Calculated properties

Crystal & Symmetry & Case & Functional & Remark & Result \\
\hline
polar orthorhombic (Pca21) Hf0.5Zr0.5O2 with Mg on 6.25% of the cation sites and W on 6.25% of the cation sites & - & stress-free, one quasi-random Hf14Zr14Mg2W2O64 cell, uniform polarization reversal with oxygen crossing the cation planes, through Pbcm & r2SCAN+rVV10 & not checked against measurements & polarization switching barrier 134.5 meV per formula unit; ΔE between final and initial polarization states, E_final − E_initial, with dopants kept on their original sites 2.7 meV per formula unit; switched charge density along c divided by two (Ps) 68.8 μC/cm2 \\
6-atom Sn cluster on H-terminated Ru(0001), H in fcc sites at full monolayer coverage & - & lowest form found, unreacted with the surface & GGA-PBEsol & the same calculation in r2SCAN+rVV10 missed its lab check; includes the adatoms' reaction with the surface's H; a larger cell may hold a lower, longer shape; rests on an intact structure that is metastable against reacting with the surface & per-atom dissociation energy of the supported cluster into isolated adatoms -0.11 eV; single-atom removal energy, referenced to an isolated adatom on the surface -0.85 eV \\
NbSi2 & P6_222, no. 180 & Zn incorporated on the Si sublattice (ZnSi), rich limits set by the pure elements or spontaneous vacancies, ignoring other compounds & RPBE on r2SCAN geometries & not checked against measurements & defect formation energy of dissolved Zn, Nb-rich chemical potentials, bulk Zn reference 0.08 eV; defect formation energy of dissolved Zn, Si-rich chemical potentials, bulk Zn reference 0.87 eV \\
zinc on the hafnium site near the interface of a-HfO2 on a-InGaZn4O7 & - & 1.7 Å into the amorphous HfO2 from interface 1, at a site bonded to 7 O & HISS & one site in one model; includes a wider rearrangement of the stack; the same calculation in HSE06 missed its lab check & (-1/-2) charge transition level above the VBM of amorphous InGaZn4O7 1.28 eV \\
elementary step CH3C(O)2CHC(CH3)O* + O* → CH3C(O)2CHC(CH2)O* + OH* on Ir(100) & - & - & rev-vdW-DF2 & this method missed its lab check & reaction barrier referenced to the separately adsorbed reactants 0.89 eV \\
unsupported 6-cation-layer (100) slab cleaved from ferroelectric o-ZrO2 (Pca21) & - & polar axis c, 1×2 cell, bare, doped with 2 Dy for Zr and 1 O vacancy per 51 Å² cell, dopants in the outermost cation layer & PBEsol on r2SCAN+rVV10 geometries & not checked against measurements; the doped film is only metastable & Dy incorporation energy per Dy (bixbyite Dy2O3 in, monoclinic ZrO2 out) 0.155 eV per Dy; change in vacuum-level discontinuity on dopant incorporation (surface near the dopants minus remote surface) -1.00 eV \\
wurtzite GaN & - & P interstitial (P_i), neutral, 1 unpaired electron, 1e20 defects/cm³, averaged over directions & PBEsol (partly with r2SCAN force constants) + T-matrix and Boltzmann transport & the same calculation in r2SCAN missed its lab check; leaves out scattering by the defect's spin or reorientation; from a small supercell, whose images affect the defect strongly & lattice thermal conductivity (T = 300 K, boundary mean free path Λb = 20 nm) 14.3 W/m-K; lattice thermal conductivity (T = 300 K, boundary mean free path Λb = 100 nm) 28.8 W/m-K; lattice thermal conductivity (T = 300 K, boundary mean free path Λb = 1000 nm) 51.6 W/m-K \\
c-Si & - & substitutional Au paired with substitutional Sn (AuSi–SnSi), charge +1, spin 1, about C3v symmetry, nucleus: Si with 4 Si at 2.36 to 2.37 Å, 5.73 Å from the atom with the most spin, mean of 3 alike & r2SCAN on HSE06 geometries & the ground state is unsure; the isotropic part lacks core polarization & isotropic hyperfine constant a(²⁹Si) -6.74 MHz; silicon-29 dipolar hyperfine coupling constant (A∥ − A_iso)/2 -1.66 MHz \\
one F atom replacing one O atom in amorphous In-Ga-Zn oxide (In:Ga:Zn atomic ratio 4:2:3) & - & at an O site originally bonded to Ga at 1.88 Å, Zn at 2.05 Å, Zn at 2.06 Å, In at 2.41 Å & DD-PBE0 & a learned potential made the glass; not checked against measurements; one site in one model & Fermi level, counted upwards from the conduction band minimum, at which the ion takes two electrons and parts into a neutral O vacancy and a distant ion (charge +1) 0.26 eV \\
the gas-phase ion-pair formation e⁻ + CrO2(OH)(OtBu) → CrO2(OH)⁻ + OtBu⁺ (rearranged) + e⁻ & - & - & PBE0-D3(BJ)//ωB97X-D3(BJ) & not checked against measurements; the double hybrid and the other functionals disagree & 0 K thermochemical threshold energy 6.23 eV \\
gas-phase ligand-exchange reaction TaBr5 + TiCl4 → TaBr4Cl + TiBrCl3 & - & - & r2SCAN-D4 on a saddle from the learned potential OrbMol-v2 & not checked against measurements; DFT didn't confirm this saddle & transition-state energy without ZPE or thermal corrections vs. the free reactants (singlet route, step 1 of 2) -15.4 kJ/mol \\
the gas-phase oxidative addition Rh(EtCp)(CO) + CH3OH → RhH(CH3O)(EtCp)(CO) & - & - & PBE0-D3(BJ)//ωB97X-D3(BJ) & the same calculation in ωB97M-V missed its lab check on transition metals' reaction enthalpies & reaction enthalpy ΔHr (298 K) -58.3 kJ/mol \\